Computed values

Within RPBE//r²SCAN+rVV10, the etch step (*O)SiF3 + H2O(g) → *OH + SiF3(OH)(g) (H2O breaking the last Si-O back bond; once the site has reacted with 2 HF) on a-SiO₂ with a free-OH surface coverage of 1.4 groups/nm² (four-coordinate Si site, Si-F = 1.56/1.57/1.58 Å and Si-O = 1.59 Å in the initial state, 1.59 Å bond dissociates, 1.45 nm² periodic cell) (remark: not checked against measurements; one patch of a glass that a learned potential made; one site of one small amorphous model; the surface is metastable, as it has a lower form) is found to have a binding energy of the reactant to the surface (negative if bound) of -0.02 eV, an overall reaction energy (isolated reactants to isolated products) of -0.04 eV, a reaction energy E_rxn (separated reactants to separated products, best of the sites sampled) of -0.10 eV, a reaction energy ΔEr (free reactants to adsorbed products, desorption excluded) of 0.08 eV and a desorption energy E_des of the volatile product of -0.12 eV. The etch step (*F)(*SbH)GaF2 → the surface without it + GaF3(g) (GaF3 leaving; once the site has reacted with 3 HF) on bare GaSb(110) (1.58 nm² cell) was studied in rev-vdW-DF2//r²SCAN+rVV10 (remark: not checked against measurements), where its E_rxn to the isolated products equals 1.45 eV. Within binary-encounter-Bethe (BEB) theory on G0W0 levels//ωB97X-D3(BJ), gaseous SiHMe2Cl (name: chlorodimethylsilane) (remark: not checked against measurements) is found to have a total electron ionization cross section at 100 eV of 12.7 Å², a total electron ionization cross section at 200 eV of 9.77 Å², a total electron ionization cross section at 500 eV of 5.57 Å² and a total electron ionization cross section at 1000 eV of 3.33 Å². Within DFT (r2SCAN), an In atom (bonded to 5 O; to 6 O without the defect; 2.70 Å from the defect) at an O vacancy (charge +2; the missing O was bonded to 4 In; nearest metals In at 2.4 Å, In at 2.4 Å, In at 2.7 Å, In at 2.9 Å and Zn at 3.6 Å) in a-In-Zn-O (cation ratio In:Zn = 2:1) (remark: such values missed their lab check, which had only other elements; a learned potential made the glass) is found to have a ¹¹⁵In C_Q of 68 MHz and an asymmetry ηQ of the quadrupole coupling tensor of 0.69. A C atom (bonded to H and 2 C; one of 5 alike) of intact adsorbed benzaldehyde on (110) surface of molybdenum with a 2×1 superstructure of oxygen in threefold hollows at half-monolayer coverage (0.89 nm⁻² coverage) was studied in RPBE ΔSCF on r²SCAN+rVV10 geometries (remark: not checked against measurements), where its core-level C 1s binding-energy shift (relative to C bonded to H and 2 C in gaseous benzaldehyde, a mean over 5 such atoms, after adding the adsorbate-free surface's work function) equals -1.82 eV. A substitutional Mn impurity at the Al site (Mn_Al) in wurtzite aluminum nitride (charge 0, spin 2, about C3v symmetry, nucleus: Al with 4 N at 1.86 to 1.90 Å, 3.13 Å from the atom with the most spin, mean of 6 alike) was studied in hybrid DFT (HSE06), where its ²⁷Al quadrupolar coupling constant equals 2.35 MHz, its asymmetry of the EFG tensor equals 0.79, its Voronoi atomic spin population ρ equals 0.011 electrons, its integrated s spin density inside the atomic PAW sphere equals 0.002 electrons, its l = 1 component of the spin population in the atom's PAW sphere equals 0.003 electrons and its atomic d spin population ρd (PAW sphere) equals 0.003 electrons. a bilayer of GaSe-type In2SSe (S-In-In-Se from the bottom) on InSe midway between AbbA BaaB and AbbA CbbC stacking (anion positions in capital letters, lowest plane first, strained to remove the lattice mismatch) was studied in optB86b-vdW (remark: not checked against measurements), where its electrostatic potential jump from the vacuum below to the vacuum above equals 179.0 mV. The reaction O(surface) + Cl2(g) → 2 Cl(surface) + 1/2 O2(g) on Cl-substituted anatase TiO₂(001), with 7.0 O/nm² of the initially bare surface replaced by 2 Cl per O (surface unit cell of 1.28 nm²) was studied in r²SCAN+rVV10 (remark: not checked against measurements; a rebuilt layer, which a real surface needn't reach; the starting surface has a lower form), where its mean differential reaction energy over the range from zero to this coverage equals -0.37 eV. Within PW6B95-D3(BJ)//ωB97X-D3(BJ), the product complex of the gas-phase ligand exchange GaH(C2H5)2 + BH3 → GaH2(C2H5) + BH2CH2CH3 (singlet) (remark: not checked against measurements) is found to have a H − H(separated reactants) at 298 K of -156.7 kJ mol⁻¹. the aqueous cleavage of the Ge-N bond of GeF3-NH2 (a cluster model of the oxidised surface of a nitride of Ge) by OH⁻ (3 further explicit waters, etchant at 1 mol/L, an alternative to the lowest path found, associative path) was studied in r²SCAN-D4/SMD//B3LYP-D4 (remark: this method missed its lab check), where its overall free-energy barrier ΔG‡ (25 °C, largest climb from the reactants or any earlier minimum) equals 48.9 kJ mol⁻¹. An In atom (with a share of the trapped electrons; neighbours O at 2.20, 2.20, 2.26, 2.27 and 2.42 Å; nearest metal In at 2.84 Å; 3.72 Å from the defect) at interstitial H (charge -1; as a hydroxyl; nearest metals In at 2.5 Å, In at 2.6 Å, In at 2.7 Å, Ga at 2.8 Å and Ga at 3.1 Å) in a-In-Ga-O (cation ratio In:Ga = 2:1) was studied in LAK ΔSCF on r²SCAN geometries (remark: not checked against measurements; a learned potential made the glass; metals trap two of the electrons, and in HSE06 such forms are almost never as stable as charge +1; includes a lasting rearrangement of the glass; without the cell's charged background, about 0.2 eV higher per unit of positive charge), where its XPS chemical shift ΔEb of the In 3d level relative to its mean in the defect-free film equals -0.18 eV. A free-standing (100) nanofilm (thickness 1.28 nm) of nickel monosilicide (NiSi) [Pnma] (atomic layers: 20, termination: Si on Ni (both surfaces), as-cut outer layer spacing: 0.87 Å, adsorbate: N (ordered, top surface), coverage: 5.4 atoms/nm², temperature: 300 K, current direction: [001]) was studied in PBEsol on rescaled r²SCAN geometries (remark: not checked against measurements; partly reconstructed from the ideal cut; functionals differ widely on its moments), where its ballistic conductance per width G/W at -0.2 eV relative to the Fermi level equals 3.95 G₀/nm, its ballistic conductance per width G/W at -0.1 eV relative to the Fermi level equals 4.94 G₀/nm, its ballistic conductance per width G/W at +0.1 eV relative to the Fermi level equals 5.80 G₀/nm and its ballistic conductance per width G/W at +0.2 eV relative to the Fermi level equals 5.43 G₀/nm. An O atom (bonded to 3 Ga; 2.08 Å from the defect) at an O vacancy with one H 2.3 Å away (charge -1; as H on metal; the missing O was bonded to 3 Ga; the metals nearest to the vacant site are Ga at 1.0 Å, Ga at 1.7 Å, Ga at 3.0 Å, Ga at 3.5 Å and Ga at 3.6 Å) in amorphous Ga2O3 was studied in DFT (r2SCAN) (remark: not checked against measurements; a learned potential made the glass; metals trap two of the electrons; includes a lasting rearrangement of the glass; without the cell's charged background, about 0.2 eV higher per unit of positive charge; with the core hole its sign may differ), where its O 1s XPS binding energy shift (initial-state approximation) referenced to the mean of all O sites in the defect-free film equals 0.16 eV and its change in the atom's initial-state O 1s binding energy on introducing the defect equals 0.25 eV. Within harmonic transition-state theory on r²SCAN+rVV10//rev-vdW-DF2, the reaction Si2Cl6* → SiCl2SiCl3* + Cl* on Si-terminated IrSi(011) (axes b < a < c) precovered with 3.8 PF3 per nm² (1.57 nm² surface supercell) (remark: the same calculation in rev-vdW-DF2 missed its lab check on clean surfaces' barriers; the saddle has no imaginary mode on a rigid slab; the saddle is mainly another motion than the bond's breaking; may be too fast, as any rise to the separated fragments isn't counted) is found to have a log10 k_fwd (s⁻¹) at 200 °C of -1.6, a log10 k_fwd (s⁻¹) at 300 °C of 0.8, a log10 k_fwd (s⁻¹) at 400 °C of 2.5 and a log10 of the reactive uptake coefficient at 300 °C, excluding site blocking by the layer of -11.2. Within harmonic transition-state theory on r²SCAN+rVV10//rev-vdW-DF2, Si₂H₆* → SiH₃SiH₂* + H* on the Si-terminated tetragonal MoSi₂(112) surface with 2.4 (CH₃)₃CN/nm² preadsorbed (1.65 nm² surface supercell) (remark: the same calculation in rev-vdW-DF2 missed its lab check on clean surfaces' barriers) is found to have a log10 k_fwd (s⁻¹) at 200 °C of 4.1, a log10 k_fwd (s⁻¹) at 300 °C of 5.3, a log10 k_fwd (s⁻¹) at 400 °C of 6.2, a log10 of the reverse rate constant in s⁻¹ at 300 °C, per site at unit coverages of -1.3 and a log10 of the reactive uptake coefficient at 300 °C, excluding site blocking by the layer of -7.1. Within DFT (r2SCAN), Ga-site Ge at an a-type TED in gallium nitride (GaN) [P6₃mc] (Burgers vector 1/3⟨11-20⟩, line along [0001], glide plane (1-100), core structure: 8 ring, one defect per 10.4 Å of line) (remark: this method missed its lab check in Si; the clean core has a lower form, which was corrected for) is found to have a binding energy to the dislocation in charge state +1 (positive = attractive) of 0.51 eV. Within DFT (r2SCAN), a substitutional Os impurity at the N site (Os_N) in Nb₄N₃ [I4/mmm] (lowest-energy inequivalent site) (remark: not checked against measurements) is found to have a defect formation energy of dissolved Os, chemical potentials set by bulk Os and N₂ of 8.29 eV. The recoil ejection of AlCl2 from the surface of Cl-modified Al(110) (8.9 Cl nm⁻² added to the bare surface) (3.123 eV of recoil energy imparted along the outward normal to the entire AlCl₂ moiety, attached via 2 Al–Cl bonds with its Al lying 1.66 Å beneath the topmost atom, 0.90 nm² simulation cell, 0 K, single run) was studied in r²SCAN molecular dynamics (remark: may be off, as the trajectory didn't conserve energy well), where its off-normal angle of the AlCl₃ trajectory as it gets clear of the surface equals 63 degrees, its surface-parallel component of the AlCl₃ translational energy at escape equals 0.34 eV, its internal (rotational + vibrational) kinetic energy of the ejected AlCl₃ as it comes clear equals 0.11 eV, its kinetic energy in the slab upon escape of the AlCl₃ species equals 0.63 eV and its largest slab-atom displacement at the moment the ejected AlCl₃ comes clear equals 0.89 Å. Within a mean-field microkinetic model on rev-vdW-DF2 (worse than guessing on published processes), Ni₂Al₃ thermal ALD (Ni(acac)2/purge/Al(CH₃)₃/purge/H₂/purge) on the Al-terminated (101̄1) surface of Ni₂Al₃ (doses: 10 Pa for 2 s then 100 Pa for 10 s then 100 Pa for 10 s, with 5 s purges, acac: acetylacetonate) (remark: this model missed its lab check; the precursor already loosens a ligand as it lands; the model has no sink for the precursor's carbon, so any that stays limits growth; saturation is unsure, as dense layers rebuild the surface; no growth of Ni2Al3, with solid C favoured; that may be false, as this functional puts deposition too far uphill) is found to have a net Al gain per ALD cycle at a substrate temperature of 200 °C of 0.00 atoms/nm², a net Ni gain per ALD cycle at a substrate temperature of 200 °C of 0.00 atoms/nm², a net Al gain per ALD cycle at a substrate temperature of 300 °C of 0.0068 atoms/nm² and a net Ni gain per ALD cycle at a substrate temperature of 300 °C of 0.00 atoms/nm². Within DD-r²SCAN, Y on Al's site next to a vacancy of O in α-Al2O3 [R-3c] (net spin 0 μB at charge +2 and 1 μB at charge +1, in a metastable form at charge +2) is found to have a ΔQ (+2/+1) of 1.65 amu^½ Å and a maximum displacement of any atom between the q = +2 and q = +1 geometries of 0.18 Å. Within DFT (LDA), (Mg, Ti) co-doped layered hexagonal Al₀.₆₇Sc₀.₃₃N with 4.17% Mg and 4.17% Ti on the cation sites, layers held flat (fully relaxed, single Al₂₈Sc₁₆Ti₂Mg₂N₄₈ SQS) (remark: not checked against measurements) is found to have a unit-cell edge length a of 3.426 Å and a c lattice parameter of 4.236 Å. Within r²SCAN ΔSCF on r²SCAN+rVV10 geometries, a C atom (bonded to H and 2 C, and to Hf of the surface; one of 2 alike) of intact adsorbed Ru(EtCp)2 on bare m-HfO₂(001) surface (0.95 nm⁻² coverage) (remark: its lab check passed, but had no case like this; the surface is metastable, as it has a lower form; partly dissociated, with a bond stretched by over 18%; a bond of the surface opens) is found to have a C 1s BE (vs. E_vac of the adsorbate-free surface, one-point calibration to experiment) of 289.79 eV. a single Au adatom at a type-A step edge (square microfacet) of Ti(0001) was studied in DFT (PBEsol) (remark: the same calculation in r2SCAN+rVV10 missed its lab check on barriers), where its upper-terrace surface diffusion activation energy, hop mechanism equals 0.140 eV, its hopping activation energy along the base of the step equals 0.287 eV, its step-descent barrier by hopping, from the upper step edge equals 0.641 eV, its ΔEES for the hopping mechanism, ETS(descent) − ETS(terrace) equals 0.688 eV, its descent saddle-point energy for the exchange mechanism, relative to the upper-edge adsorption site equals 0.275 eV and its EES (exchange), descent saddle relative to terrace saddle equals 0.321 eV. Within RPBE//rev-vdW-DF2, the decomposition of chemisorbed or physisorbed N(CH₃)₂ to surface-bound CH₃NCH₂ and H on Al/Ru-terminated RuAl(110) (remark: not checked against measurements) is found to have a reaction energy E_rxn, non-interacting separate adsorbates of -0.59 eV. The reaction Ca* + 2 F* + 2 SiBr4(g) → Ca vacancy + CaBr2(g) + 2 SiFBr3(g) at a top Ca atom (originally bonded to 7 F) on CaF₂(111) slab (surface unit cell of 1.52 nm²) was studied in rev-vdW-DF2//r²SCAN+rVV10 (remark: r2SCAN+rVV10 missed its lab check on which materials etch), where its overall reaction energy per removed atom equals 4.54 eV. Within a mean-field microkinetic model on RPBE//rev-vdW-DF2 (worse than guessing on published processes), thermal atomic layer deposition of Rh on Rh(100) using [RhCl(PF₃)₂]2 and SiH₄ (doses: 10 Pa for 2 s then 100 Pa for 10 s, with 5 s purges) (remark: this model missed its lab check; some by-products' volatility is assumed; unlimited, CVD-like growth from an endless supply of gas) is found to have a net Rh gain per ALD cycle at a substrate temperature of 400 °C of 40 atoms/nm². Within RPBE//r²SCAN+rVV10, the reaction O-H* + Ti(NMe2)4 → O-Ti(NMe2)3* + HNMe2 (first ligand exchange) on OH-covered bixbyite Y₂O₃(111), bridging OH site density 3.1 per nm² (surface cell area 1.94 nm²) (remark: r2SCAN+rVV10 missed its lab check on barriers; a higher saddle may lie on the way; other bonds change too) is found to have a forward reaction barrier from the adsorbed state of 0.84 eV and an overall activation energy, largest rise from any state to a later one, with desorption included of 1.59 eV. Within r²SCAN+rVV10, the etch step (*N)SiF3 + H(g) → *N• + SiHF3(g) (H• breaking the last Si-N back bond, from the Si side; once the site has reacted with 2 HF) on β-Si₃N₄(0001) surface with 6.0 F atoms and 6.0 NH groups per nm² (1.50 nm² supercell) (remark: one edge is a state of the slab's back) is found to have an E_LUMO − E_vac of the slab (after the step, any gaseous product desorbed) of -5.05 eV. An O atom (bonded to 1 In, 1 Ga and 2 Zn at 1.84 to 2.11 Å) in amorphous In-Ga-Zn-O (In:Ga:Zn = 5:1:6) (quenched structure 5, no defects) was studied in LAK on r²SCAN geometries (remark: such values missed their lab check; a learned potential made the glass), where its nuclear quadrupole coupling constant C_Q of ¹⁷O equals 2.37 MHz. Rhᵢ migration in Ta₄N₅ [I4/m] was studied in DFT (r2SCAN), where its Bader charge on Rh in the most stable configuration equals 0.00 e, its m_Rh, lowest-energy state equals 0 μ_B, its ΔV_rel (ground state) equals 8.6 Å³ and its nearest rhodium-nitrogen separation in the lowest-energy state equals 1.97 Å. Within DFT (r2SCAN), a substitutional Pd impurity at the Al site (Pd_Al) in Al₇BN₈ [Cm] (ordered compound, not a random alloy, Wyckoff site 4b, 4 × N at d_avg = 1.90 Å) (remark: the spin is unsure) is found to have an unpaired-spin count for q = +3 of 0.0, an unpaired-spin count for q = +2 of 1, an unpaired-spin count for q = +1 of 0.0, an unpaired-spin count for q = 0 of 1, an unpaired-spin count for q = -2 of 1 and an unpaired-spin count for q = -3 of 0.0. Within HSE06 ΔSCF on r²SCAN geometries, a Zn atom (neighbours O at 1.85, 1.87 and 1.96 Å; nearest metal Zn at 2.94 Å; 2.37 Å from the defect) at an O vacancy (charge +2; the missing O was bonded to 4 Zn; nearest metals Zn at 1.9 Å, Zn at 2.2 Å, Zn at 2.4 Å, Zn at 2.7 Å and Zn at 2.9 Å) in amorphous In-Ga-Zn-O (In:Ga:Zn = 1:1:2) (remark: not checked against measurements; a learned potential made the glass; without the cell's charged background, about 0.2 eV higher per unit of positive charge) is found to have a XPS chemical shift ΔEb of the Zn 2p level relative to its mean in the defect-free film of 0.47 eV.